PBEsol ΔSCF on HSE06 geometries run on amorphous Al2O3 on amorphous InGaZnO4, O atom (bonded to 1 Al at 1.81 Å and 2 Ga at 1.88 to 1.94 Å; 4.5 Å from the defect's centre; 0.1 Å into the amorphous Al2O3 from the interface) at an O vacancy (charge +2; 0.2 Å into the amorphous InGaZnO4 from the interface) in a stack (remark: atoms' shifts narrowly missed their lab check; one small model of the interface; includes a wider rearrangement of the stack; not converged with the cell's size) finished: O 1s binding energy shift relative to the average inside the defect-free amorphous Al2O3 = 0.56 eV, initial-state contribution to the O 1s core-level shift relative to the mean line position inside defect-free amorphous Al2O3 = 1.16 eV
PBE0-D3(BJ) on r2SCAN+rVV10 geometries run on a-Ta3N5, one H2 molecule (remark: not checked against measurements; a learned potential made the glass; for the intact gas, which may also react with the glass) finished: E(host + gas) − E(host) − E(free gas) at the most stable site (median of 5 cells) = 0.09 eV
HSE06-D3(BJ)//r2SCAN+rVV10 run on GaN(0001) with a 3:1 OH:H2O termination of the top-layer Ga atoms, reaction O-H* + WF6 → O-WF5* + HF (first ligand exchange), 1.05 nm² slab cell (remark: r2SCAN+rVV10 missed its lab check on barriers; a higher saddle may lie on the way; other bonds change too; the polar slab has an unscreened field) finished: activation barrier from the adsorbed state = 1.13 eV, relative energy of the transition state (zero = separated reactants) = -0.58 eV, reverse barrier from an intermediate = 1.16 eV, ΔE‡_overall, largest rise from any state to a subsequent one, desorption step included = 1.13 eV
PBEsol on r2SCAN+rVV10 geometries run on rutile TiO2 with 1 Gd for Ti and 1 F for O in 16 formula units, lowest arrangement found, stress-free, space group Cm, the ideal rutile cell's axes a ≤ b (remark: not checked against measurements; the rutile cell can't hold a distortion that may lower it) finished: average titanium Born charge along a = 5.89 e, average Born dynamical charge of Ti along b = 5.94 e, mean cc component of the Born effective charge tensor of Ti = 7.08 e, average gadolinium Born charge along a = 3.86 e, average Born dynamical charge of Gd along b = 4.26 e, mean cc component of the Born effective charge tensor of Gd = 5.20 e
LC-ωPBE run on an As dangling bond (backed by two Ga) near the interface of Al2O3 on As-terminated GaAs(001), 0.7 Å into the GaAs from interface 1, the upper As-terminated (001) face of GaAs against Al2O3, total charge 0, reaction: among the atoms of As• + NH3, a step that breaks As-As, Al-N and N-H and forms As-N, As-H and Al-N (remark: one path at one site in one model; a more direct path may be much lower; the dangling bond's spin starts on another atom; more than one step, with one saddle converged; not checked against measurements) finished: energy of the transition state with respect to the neutral dangling bond plus free NH3 = 2.29 eV
r2SCAN+rVV10 run on Al(111) (clean surface), Cl atom (bonded to Ta; Cl-Ta 2.43 Å) of intact adsorbed TaCl5, surface coverage 0.91 nm⁻² finished: vertical distance above the highest heavy atom of the adsorbate-free surface = 2.7 angstrom
r2SCAN meta-GGA run on Au on Si's site with added H near the interface of SiO2 on Si0.75Ge0.25(001) strained to Si, 3.6 Å from interface 1 on the Si0.75Ge0.25 side (remark: one site in one model; shallow levels aren't counted) finished: most stable defect charge state with the Fermi energy at the valence-band maximum of Si0.75Ge0.25 = 0.00 e, q (EF at Si0.75Ge0.25 CBM) = -1 e
a mean-field microkinetic model on optB88-vdW//rev-vdW-DF2 (worse than guessing on published processes) run on Ru thermal ALD on Ru(0001) with Ru(Me-amd)2(CO)2 as the precursor and H2O as the co-reactant, doses: 10 Pa for 2 s then 100 Pa for 10 s, with 5 s purges, Me-amd: N,N'-dimethylacetamidinate (remark: this model missed its lab check; the precursor already loosens a ligand as it lands; the model has no sink for the precursor's carbon, so any that stays limits growth; self-limited growth, with solid C favoured) finished: net Ru atom uptake per ALD cycle at 200 °C = 0.15 atoms/nm²
TASK on r2SCAN geometries run on Ge-substituted AlSb (F-43m, Sb-site dopant fraction 6.25%, dopant concentration 1.1×10²¹ cm⁻³), ordered doping with neutral centers, lattice parameters constrained to undoped r2SCAN+rVV10 values, excluding spin-orbit coupling (remark: not checked against measurements) finished: number of free holes contributed by each dopant atom = 1
r2SCAN+rVV10//rev-vdW-DF2 run on reaction SiH3Cl* → SiH2Cl* + H* on Si-terminated PtSi(011) (axes b < a < c) precovered with 3.8 CH3 per nm², simulation cell of 1.58 nm² in the surface plane (remark: the same calculation in rev-vdW-DF2 missed its lab check on clean surfaces' barriers; it binds differently on the clean surface) finished: transition-state destabilisation relative to the clean surface, both energies referenced to the gas (positive = less stable) = -0.14 eV
r2SCAN on r2SCAN+rVV10 geometries run on α-cristobalite SiO2(101) with 4.9 single silanols per nm², intact adsorbed AlH3(NMe3), coverage 0.61 per nm² finished: ΔVL on adsorption with respect to the adsorbate-free substrate = -0.52 eV
PBEsol on r2SCAN geometries run on Si(100)-(2×1), with one Cl on each dimer atom, one impact of a neutral 25 eV Ar atom, incident along the normal, aimed at a point 0.1 Å from the highest Si atom, on a line that passes 0.75 Å from Cl 1.9 Å above the top and 0.10 Å from Si at the top, slab at 0 K (remark: not checked against measurements; a longer run might end differently; one trajectory, not a mean; too near zero to tell its sign) finished: energy of the relaxed post-impact slab and all outgoing species at rest, relative to the initial slab plus the isolated projectile = 0.00 eV
r2SCAN+rVV10 run on cluster of 3 antimony atoms on an octahedrally coordinated (1T) HfS2 monolayer, most stable structure located, not reacted with the substrate (remark: this method missed its lab check) finished: cluster binding energy per atom vs. separated adatoms on the surface (positive = bound) = 1.57 eV, energy to remove one atom from the cluster as an isolated adatom = 2.52 eV, mean adsorption energy per atom relative to free atoms (positive = exothermic) = 2.05 eV
PBEsol on rescaled r2SCAN geometries run on AuCu3 (Pm-3m), cleavage along the (111) plane, L12, cleavage-plane spacing 2.16 Å, symmetric Cu/Au mixed termination (remark: not checked against measurements) finished: relaxed cleavage energy (sum over both faces, 1×1 cell) = 2.83 J m⁻², sum of the unrelaxed surface energies of the two cleavage faces (γ1 + γ2) = 2.87 J m⁻², rigid-block cohesive strength estimated at the separation of maximum traction in r2SCAN = 21.3 GPa
r2SCAN molecular dynamics run on fluorinated monoclinic ZrO2(001) with 7.5 bridging F per nm², recoil ejection of Zr from the surface, outward kick perpendicular to the surface on the Zr atom (4 Zr-O plus 2 Zr-F surface bonds, 1.14 Å below the top atom), 1.07 nm² supercell at 0 K, one trajectory after 13.94 eV recoil finished: potential energy gain after 141.26 fs = 9.72 eV, potential energy gain after 186.18 fs = 9.80 eV, potential energy gain after 235.54 fs = 10.22 eV
r2SCAN ΔSCF on HSE06 geometries run on Si4O5N2/Si(001) interface, Si atom (bonded to 2 O at 1.62 to 1.64 Å, 1 F at 1.67 Å and 1 N at 1.73 Å; bonded to the added F; 1.8 Å into the amorphous Si4O5N2 from the interface) at an O vacancy with added F (charge +1; 0.3 Å into the amorphous Si4O5N2 from the interface) in a stack (remark: atoms' shifts narrowly missed their lab check; one small model of the interface; a final state kept from drawing electrons into an empty level; the frozen core made Si's shifts 12% too large in test molecules) finished: Si 2p core-level shift (CLS) referenced to the same atom in the defect-free cell = 1.31 eV
r2SCAN+rVV10 run on 4H-SiC(0001):OH (1 OH per top Si), band of the Si-O stretch of OH bonded to Si (the higher in wavenumber of 2 such; one mode per cell) at the reacting site before the step O-H* + MoO2Cl2 → O-MoO2Cl* + HCl, lateral cell size 1.0 nm² (remark: an idealized termination) finished: mean bond length ⟨r⟩ of the stretching bonds = 1.654 angstrom, bond-parallel Cartesian force constant k∥ between the two bonded atoms = 23.5 eV/Å²
harmonic transition-state theory on r2SCAN+rVV10//rev-vdW-DF2 run on reaction MoH2Cp2* → MoH2(cyclo[CCHCHCHCH])(Cp)* + H* on Mo(321) precovered with 10.8 H per nm², simulation cell of 1.67 nm² in the surface plane (remark: the same calculation in rev-vdW-DF2 missed its lab check on clean surfaces' barriers; may be too fast, as any rise to the separated fragments isn't counted) finished: log10 of the reactive uptake coefficient at 300 °C, excluding site blocking by the layer = 0.0
ωB97M-V/SMD//B3LYP-D4 run on Si–N bond cleavage by H3PO4 together with H3O⁺ in the silicon nitride cluster model Si(NHSiH3)F2-NHSiH3 in aqueous solution, 3 more waters included explicitly, 1 mol dm⁻³ etchant with its components already associated, proceeds associatively (remark: this method missed its lab check; ωB97M-V's Si-N barriers are far below those from measured etch rates) finished: ΔG‡ at 25 °C (maximum rise in G from the reactants or any prior minimum) = 50.6 kJ mol⁻¹, log₁₀(k_TST/s⁻¹) per bond (25 °C, [preassociated etchant] = 1 M) = 3.9
HSE06 ΔSCF on r2SCAN+rVV10 geometries run on amorphous HfO2 surface with OH at an areal density of 6.7 nm⁻², Si atom (bonded to 4 I, and to 2 O of the surface) of intact adsorbed SiI4, surface coverage 0.84 nm⁻² (remark: its lab check passed, but had no case like this; one small patch, and a learned potential made the glass; at best metastable, as a reacted form is lower) finished: Si 2p3/2 binding energy (referenced to the vacuum level of the adsorbate-free surface, calibrated to one measured line) = 107.20 eV
LC-ωPBE-D3(BJ)/SMD//B3LYP-D4 with no outer waters run on aqueous conversion of [Ce(C6H6O7)(H2O)5]²⁺ (square antiprismatic, singlet, ligand bound by 1 alcohol O and 2 carboxyl O, protonated at carboxyl O ×2) to [Ce(C6H6O7)(H2O)6]²⁺ (tricapped trigonal prismatic, singlet, ligand bound by 1 alcohol O and 2 carboxyl O, protonated at carboxyl O ×2), balanced by liquid water; ligand, in any protonation state: citrate (remark: not checked against measurements) finished: standard Gibbs energy change (ΔG°, 25 °C) = 24.2 kJ mol⁻¹
r2SCAN meta-GGA run on Mg-substituted AlP (F-43m, Al-site dopant fraction 6.25%, dopant concentration 1.5×10²¹ cm⁻³), periodic neutral impurities, r2SCAN lattice of the undoped host, spin-orbit coupling neglected (remark: not checked against measurements) finished: band velocity at EF normalised to the undoped value after correction for band folding by the dopant array = 0.91, Fermi-surface spectral weight of the unfolded band = 71 %, relative Mg weight in the band's Fermi-surface states = 1.7 %, wavefunction weight of the undoped band on the replaced atom at kF = 1.1 %
transition-state theory with Eckart tunneling on ωB97M-V//ωB97X-D3(BJ) run on reaction of SiH(CH3)3 with PH3 to form CH3Si(CH3)2PH2 and H2 in the gas phase (remark: this method missed its lab check on rates) finished: log10 of the per-collision reaction probability at 100 °C in the high-pressure limit = -39.4, log10 of the per-collision reaction probability at 200 °C in the high-pressure limit = -32.2, log10 of the per-collision reaction probability at 300 °C in the high-pressure limit = -27.3, log10 of the per-collision reaction probability at 400 °C in the high-pressure limit = -23.8
transition-state theory with Eckart tunneling on ωB97M-V//ωB97X-D3(BJ) run on WO2Cl2 + SiHCl3 → WO2(SiCl3)Cl + HCl (silylation, gas phase) (remark: not checked against measurements) finished: log10 of the per-collision reaction probability at 100 °C in the high-pressure limit = -31.3, log10 of the per-collision reaction probability at 200 °C in the high-pressure limit = -25.8, log10 of the per-collision reaction probability at 300 °C in the high-pressure limit = -22.2, log10 of the per-collision reaction probability at 400 °C in the high-pressure limit = -19.6
harmonic transition-state theory on optB88-vdW//rev-vdW-DF2 run on dissociation of surface-bound SiH3OC(CH3)(CHC(CH3)(O)) into surface-bound acetylacetonate (acac) and SiH3 on Ni/Si-terminated NiSi(010) (axes b < a < c), acac: acetylacetonate (remark: the same calculation in rev-vdW-DF2 missed its lab check on barriers; a lower, chelated state may have been missed) finished: log10 kf(200 °C) in s⁻¹ = 7.2, log10 kf(300 °C) in s⁻¹ = 8.4, log10 kf(400 °C) in s⁻¹ = 9.3
DFT (PBEsol) run on a single Sb adatom on Ti(0001) (remark: the same calculation in r2SCAN+rVV10 missed its lab check on barriers; the program warned about an electronic state) finished: lowest-barrier direction's hop activation energy = 0.087 eV
r2SCAN + T-matrix and Boltzmann transport run on corundum (Al2O3), Pt at the Al position, q = -3, Pt displaced from the lattice site, without electron-phonon scattering, isotropic average (remark: this method missed its lab check on dopants that give free carriers; the defect's scattering is probably a little low; may not be converged in the phonon mesh; rough, as it's largely extrapolated to long waves) finished: κL at 300 K with 1 × 10²¹ defects/cm³ = 6.80 W m-1 K-1
transition-state theory on r2SCAN+rVV10 run on hexagonal La2O3(0001) surface, bare, etch step *OH + *OH → *O + H2O(g) (H2O forming from OH and a neighbouring OH; once the site has reacted with 2 HCl), periodic slab with a lateral area of 1.20 nm² (remark: not checked against measurements; other bonds change too; the initial surface may have a lower form; the products lie above the transition state) finished: log10 rate constant for passage through the transition state (s⁻¹, T = 25 °C) = -2.1, log10 rate constant for passage through the transition state (s⁻¹, T = 250 °C) = 4.3, log10 rate constant for passage through the transition state (s⁻¹, T = 600 °C) = 7.6
r2SCAN ΔSCF on r2SCAN+rVV10 geometries run on amorphous Ta2O5 surface with OH at an areal density of 4.7 nm⁻², surface O atom (bonded to Ta, and to Si of the adsorbate; accepting an H bond from O; 1.2 Å below the adsorbate-free surface's top heavy atom) beside reacted SiCl4 (split into Cl3Si (on O) and Cl (with no bond to the surface)), surface coverage 0.79 nm⁻² (remark: its lab check passed, but had no case like this; one small patch, and a learned potential made the glass; the surface is metastable, as it has a lower form; other products may be lower) finished: O 1s binding energy (referenced to the vacuum level of the adsorbate-free surface, calibrated to one measured line) = 535.67 eV, O 1s CLS relative to the substrate component = 0.44 eV, initial-state component of the O 1s binding energy shift with respect to the substrate line = -0.27 eV, final-state component of the O 1s CLS (referenced to the substrate line) = 0.71 eV
binary-encounter-Bethe (BEB) theory on G0W0 levels//ωB97X-D3(BJ) run on gaseous InH2(NiPr2), name: (diisopropylamido)dihydridoindium (remark: not checked against measurements) finished: kiz (Maxwellian, Te = 2 eV) = 7.9e-16 m³/s, kiz (Maxwellian, Te = 3 eV) = 5.7e-15 m³/s, kiz (Maxwellian, Te = 5 eV) = 3.5e-14 m³/s, kiz (Maxwellian, Te = 10 eV) = 1.8e-13 m³/s
HSE06 hybrid DFT run on diamond (C), Li substitutional, N↑ − N↓ equivalent to 2 μB at q = -1 and 1 μB at q = -2 (remark: such values missed their lab check) finished: reorganisation energy λ for q = -1, starting at the q = -2 equilibrium geometry = 0.17 eV, dimensionless Huang–Rhys coupling constant S for the defect relaxing in charge state -1 from its charge -2 geometry = 2.5, effective phonon frequency ħΩ for charge state -1 in the -1/-2 configuration coordinate diagram = 68 meV, reorganisation energy λ for q = -2, starting at the q = -1 equilibrium geometry = 0.18 eV, dimensionless Huang–Rhys coupling constant S for the defect relaxing in charge state -2 from its charge -1 geometry = 2.2, effective phonon frequency ħΩ for charge state -2 in the -1/-2 configuration coordinate diagram = 83 meV
LAK on r2SCAN geometries run on amorphous In-Ga oxide (In:Ga = 1:2), Ga atom (neighbours O at 1.86, 1.89 and 1.92 Å; nearest metal Ga at 3.03 Å; 1.66 Å from the defect) with the most spin in its sphere at an O vacancy with one H 3.7 Å away (charge 0; as H on metal; the missing O was bonded to 3 Ga; the metals nearest to the vacant site are Ga at 1.7 Å, In at 2.2 Å, In at 2.3 Å, In at 3.0 Å and Ga at 3.4 Å) (remark: a learned potential made the glass; this form is never the stable one in HSE06) finished: s contribution to the local spin moment in the PAW sphere = 0.104 electrons, α minus β p-electron population in the atom's PAW sphere = 0.096 electrons, local d spin magnetization in the PAW sphere = 0.005 electrons